Simulation summary

| compound | symmetry | method | average DOS within approximately ±0.2 eV of the Fermi level [states/eV per atom] |
|---|---|---|---|
| SrSi₂ | P3̄m1, trigonal | r²SCAN | 0.172 |